Calculations on V_O near the a-La<sub>2</sub>O<sub>3</sub>/a-HfO<sub>2</sub> interface (interface 2, depth 0.4 Å into a-La<sub>2</sub>O<sub>3</sub>, CN(Hf) = 1, CN(La) = 3) with HSE06 (remark: one site in one model; the defect moves or rebonds away from this site; a lower structure may be missing; this method missed its lab check) yield a +2/+1 CTL referenced to the VBM of amorphous La<sub>2</sub>O<sub>3</sub> of 3.29 eV, a (+2/+1) charge transition level below the CBM of amorphous La<sub>2</sub>O<sub>3</sub> of 1.43 eV, a +2/+1 CTL referenced to the VBM of amorphous HfO<sub>2</sub> of 4.03 eV and a (+2/+1) charge transition level below the CBM of amorphous HfO<sub>2</sub> of 1.52 eV.
Calculations on H interstitial near the amorphous La<sub>2</sub>O<sub>3</sub>/amorphous SiO<sub>2</sub> interface (3.5 Å inside a-SiO<sub>2</sub> from interface 2, coordinated by 1 O (q = +1) or 1 Si (q = -1)) with r2SCAN (remark: one site in one model; not converged with the cell's size; its depth differs with its charge; the same calculation in HSE06 missed its lab check) yield a +1/-1 CTL referenced to the VBM of amorphous La<sub>2</sub>O<sub>3</sub> of 2.40 eV.